Computed values

We ran r²SCAN+U+rVV10 on GeW2O7 (C2, #5) and found that its density is 8.34 g/cm³ and its energy above competing phases is 54 meV/atom.
We ran r²SCAN on Li4Ba4MgB30 (P4/m, #83) and found that its density is 3.88 g/cm³, its cohesive energy is 5.54 eV/atom and its states at Fermi level is 0.07 per eV per atom.
When GaCrMoTe4 (C2/m, #12) is calculated with r²SCAN+rVV10, the density is 6.58 g/cm³, the energy above competing phases is 123 meV/atom, the cohesive energy is 3.52 eV/atom and the states at Fermi level is 0.07 per eV per atom.
We ran GGA-PBEsol on ZrTa2N2 (P63/mmc) and found that its density is 12.69 g/cm³, its energy above competing phases is 79 meV/atom and its states at Fermi level is 0.23 per eV per atom.